Computed values

r2SCAN+U+rVV10 run on monoclinic FeZrCl6 (C2/c, monoclinic) finished: hole DOS effective mass = 14 mₑ, 300 K effective density of valence-band states NV = 1.4e+21 per cm³, energy offset ΔE to the next same-spin valence band = 0.70 eV
r2SCAN+rVV10 run on monoclinic LiNpCl6 (C2/m, monoclinic) finished: hole DOS effective mass = 7.7 mₑ, 300 K effective density of valence-band states NV = 5.4e+20 per cm³, energy offset ΔE to the next same-spin valence band = 0.31 eV
r2SCAN+rVV10 run on orthorhombic ZrGeTeSe3 (Cmc2_1, orthorhombic) finished: hole DOS effective mass = 0.82 mₑ, 300 K effective density of valence-band states NV = 1.9e+19 per cm³, E(VB) − E(VB−1) = 0.10 eV
r2SCAN+rVV10 run on monoclinic ZnSn2F6 (C2/m, monoclinic) finished: hole DOS effective mass = 9.4 mₑ, 300 K effective density of valence-band states NV = 7.2e+20 per cm³, E(VB) − E(VB−1) = 0.00 eV
r2SCAN+rVV10 run on monoclinic GeSiS3 (P2_1/c, monoclinic) finished: hole DOS effective mass = 4.1 mₑ, 300 K effective density of valence-band states NV = 2.1e+20 per cm³, E(VB) − E(VB−1) = 0.03 eV
r2SCAN+rVV10 run on monoclinic Pb2CuO2BrCl (Cm, monoclinic) finished: hole DOS effective mass = 3.6 mₑ, 300 K effective density of valence-band states NV = 1.7e+20 per cm³, energy offset ΔE to the next same-spin valence band = 0.17 eV
r2SCAN+rVV10 run on triclinic PbHg2Cl6 (P-1, triclinic) finished: hole DOS effective mass = 3.4 mₑ, 300 K effective density of valence-band states NV = 1.6e+20 per cm³, E(VB) − E(VB−1) = 0.49 eV
r2SCAN+rVV10 run on triclinic C20H24Cd2Cl4N2O4 (P-1, triclinic) finished: hole DOS effective mass = 5.8 mₑ, 300 K effective density of valence-band states NV = 3.5e+20 per cm³, E(VB) − E(VB−1) = 0.91 eV